Calculated properties

## theta-Al2O3, substitutional fluorine on the oxygen site (FO), O site with Al coordination number 3 and average bond distance 1.79 Å, supercell moment 0 μB for charge +1, 1 μB for charge 0, metastable atomic arrangement for charge +1
HISS + one-dimensional multiphonon theory with HSE06 coupling results
remark: one charge is never the lowest (negative U); from an extrapolated curve; other routes probably dominate; such values missed their lab check badly, and real capture can be far faster
direct multiphonon capture cross-section at 300 K (electron capture at charge +1): 2.4e-16 cm²

## HfZrO4 (Pc), interstitial N, net spin 0 μB at charge +1 and 1 μB at charge 0
r2SCAN + one-dimensional multiphonon theory with HSE06 coupling results
remark: one vibration describes it poorly; from an extrapolated curve; other routes probably dominate; such values missed their lab check badly, and real capture can be far faster
direct multiphonon capture cross-section at 300 K (electron capture at charge +1): 8.3e-16 cm²

## 4H-SiC (#186), vacancy on the carbon sublattice complexed with substitutional phosphorus on the carbon site (VC–PC), both on k sites of C, spin moment 0 μB in charge state +3 and 1 μB in charge state +2
HSE06 + one-dimensional multiphonon theory results
remark: the pair isn't bound at some charges; the repulsion is overstated; such values missed their lab check badly, and real capture can be far faster
direct multiphonon capture cross-section at 300 K (hole capture at charge +2): 1.2e-19 cm²
direct multiphonon capture cross-section at 150 K (hole capture at charge +2): 3.6e-21 cm²
direct multiphonon capture cross-section at 450 K (hole capture at charge +2): 6.6e-19 cm²
direct multiphonon capture coefficient at 300 K (hole capture at charge +2): 1.1e-12 cm³/s
activation energy of the capture cross-section near 300 K (hole capture at charge +2): 0.12 eV

## BN (F-43m), B on N's site, net spin 2 μB at charge 0 and 1 μB at charge -1
HSE06 + one-dimensional multiphonon theory results
remark: the spin is unsure; from an extrapolated curve; other routes probably dominate; such values missed their lab check badly, and real capture can be far faster
direct multiphonon capture cross-section at 300 K (hole capture at charge -1): 3.5e-18 cm²
direct multiphonon capture cross-section at 150 K (hole capture at charge -1): 6.5e-18 cm²
direct multiphonon capture cross-section at 450 K (hole capture at charge -1): 3.2e-18 cm²
direct multiphonon capture coefficient at 300 K (hole capture at charge -1): 4.1e-11 cm³/s
activation energy of the capture cross-section near 300 K (hole capture at charge -1): -0.02 eV

## diamond cubic Si (#227), silicon self-interstitial complexed with antimony on a lattice site (Si_i–Sb_Si), μ_tot(q = +2) = 1 μB, μ_tot(q = +1) = 0 μB
r2SCAN + one-dimensional multiphonon theory with HSE06 coupling results
remark: it has rearranged away from the named sites; the pair isn't bound at some charges; other routes probably dominate; such values missed their lab check badly, and real capture can be far faster
direct multiphonon capture cross-section at 300 K (hole capture at charge +1): 2.6e-19 cm²

## zinc-blende ZnSe (F-43m), Sn on Zn's site, net spin 0 μB at charge +2 and 1 μB at charge +1
HSE06 + one-dimensional multiphonon theory results
remark: from an extrapolated curve; other routes probably dominate; such values missed their lab check badly, and real capture can be far faster
direct multiphonon capture cross-section at 300 K (electron capture at charge +2): 7.8e-16 cm²
direct multiphonon capture cross-section at 150 K (electron capture at charge +2): 4.2e-17 cm²
direct multiphonon capture cross-section at 450 K (electron capture at charge +2): 4.1e-15 cm²
direct multiphonon capture coefficient at 300 K (electron capture at charge +2): 2.5e-08 cm³/s
activation energy of the capture cross-section near 300 K (electron capture at charge +2): 0.11 eV

## alpha-GaN, nitrogen self-interstitial complexed with substitutional germanium on the gallium site (N_i–Ge_Ga), μ_tot(q = +2) = 2 μB, μ_tot(q = +1) = 1 μB
DD-r2SCAN + one-dimensional multiphonon theory with HSE06 coupling results
remark: the pair isn't bound at some charges; such values missed their lab check badly, and real capture can be far faster
direct multiphonon capture cross-section at 300 K (hole capture at charge +1): 4.7e-20 cm²

## monoclinic Ga2O3, hydrogen at an interstitial site complexed with substitutional calcium on the gallium site (H_i–Ca_Ga), Ga site type: 6 × O at mean 2.00 Å, spin polarization 1 μB at q = +1 and 0 μB at q = 0
DD-r2SCAN + one-dimensional multiphonon theory with HSE06 coupling results
remark: the carrier changes its orbital on the way; the host also self-traps holes; from an extrapolated curve; near or past the s-wave limit, so it only shows fast capture; such values missed their lab check badly, and real capture can be far faster
direct multiphonon capture cross-section at 300 K (hole capture at charge 0): 5.3e-14 cm²